Computed values

crystal  symmetry  case  method  remark  result
orthorhombic O7STe2  Pmn2_1  point defect V_O, 2a site (0, 0.06, 0.91), most favorable growth conditions for the defect  r²SCAN+rVV10 with HSE06 band edges  further charges may be stable; The perfect crystal gains by a distortion that a defect or a carrier set off in another calculation, so it is probably unstable at 0 K, and these numbers are for the undistorted form  E_form at the VBM (q = +2) -2.26 eV; E_form at the VBM (q = +1) -0.24 eV; E_form at the VBM (q = 0) 1.19 eV
beta-N4Si3  -  nearest-neighbor O_i–B_Si pair  HSE06  the host may rearrange around B_Si–O_i(-3); B_Si–O_i can rearrange into a lower defect; the host may rearrange around O_i(-2)  E_bind (isolated defects minus complex) for (B_Si-O_i) (q = -3) formed from B_Si (q = -1) + O_i (q = -2) -0.51 eV
LiBaAs  P-6m2  Fe on Li's site  r²SCAN+rVV10 with HSE06 band edges  -  trap level Et − Ev (+/0) 1.01 eV; trap depth Ec − Et (+/0) 0.21 eV
cubic AlCo2V  Fm-3m  (111) surface, half a layer of Al termination above Co  r2SCAN  -  specific surface energy 3.14 J m-2
hexagonal La2O2S  P-3m1  -  r2SCAN  -  nearest-neighbour bond length d(La–O) 2.42 angstrom; nearest-neighbour bond length d(La–S) 3.05 angstrom
4H-SiC  P63mc  P on C's site next to vanadium (V, which isn't a vacancy) on Si's site  HSE06  -  E_bind (isolated defects minus complex) for Fermi energy at the valence band edge 0.28 eV; E_bind (isolated defects minus complex) for Fermi energy at mid-gap 0.76 eV; E_bind (isolated defects minus complex) for Fermi energy at the conduction band edge 1.15 eV; E_bind (isolated defects minus complex) for neutral defects 2.33 eV
Ba2CaAl2P4  C2/m  Si on Al's site, in the growth that favours it most  r²SCAN+rVV10 with HSE06 band edges  -  formation energy ΔEf with the Fermi level at the center of the bandgap 0.54 eV
β-As2BaZn2  -  (001) surface, half a layer of Ba termination above As  r2SCAN  -  specific surface energy 0.53 J m-2
monoclinic HfO4Zr  Pc  nearest-neighbor Y_Hf–Ga_Hf pair, atomically ordered alloy  r2SCAN  the host may rearrange around Ga_Hf–Y_Hf(+1); the host may rearrange around Ga_Hf–Y_Hf(0)  trap level Et − Ev (+/0) 0.24 eV
C8H10Cl2MnN4O2  C2/c  (010) surface, ending in 2 Cl over 4 H (out of C2H4N2), 2 H, 2 O (out of MnC2H2O2), MnC2H2 (out of MnC2H2O2), C2N2 (out of C2H4N2) and 2 C  r²SCAN+rVV10  -  outward displacement of the outermost Cl atoms relative to the slab centre -0.10 angstrom
Ba2Sn0.5Zr0.5O4  I4/mmm  substitutionally disordered alloy  r2SCAN  -  cell volume per atom 16.7 Å3/atom
SbO2F  Cc  Sb vacancy, in equilibrium with the phases into which the crystal would decompose  r²SCAN with HSE06 band edges  further charges may be stable  E_form at the VBM (q = 0) 5.66 eV; E_form at the VBM (q = -1) 8.20 eV; E_form at the VBM (q = -2) 11.46 eV; E_form at the VBM (q = -3) 14.44 eV
Bi2P4O13  C2/c  Mg on Bi's site  r²SCAN with HSE06 band edges  further charges may be stable  number of unpaired electrons in the 0 charge state 1; number of unpaired electrons in the -1 charge state 0.00
Ba2GaNbO6  Fm-3m  interstitial O  r²SCAN with HSE06 band edges  further charges may be stable  zero-phonon transition energy for hole capture by the q = -2 defect 3.27 eV; structural relaxation energy after a defect of charge -2 captures a hole 1.21 eV; average phonon energy for hole capture in charge state -2 54 meV; Huang–Rhys factor S (lower bound, hole capture, q = -2) 22.6; ΔEb (classical, nonradiative hole capture, q = -2) 0.88 eV; Eem (radiative h⁺ capture, initial charge -2) 2.06 eV
hexagonal InPdTb  P-62m  (11-20) surface, In termination above 2 Tb  r2SCAN  -  workfunction 3.37 eV
tetragonal CuFeSb  P4/nmm  (001) surface, Sb termination above Cu  r2SCAN  -  outward displacement of the outermost Sb atoms relative to the slab centre 0.13 angstrom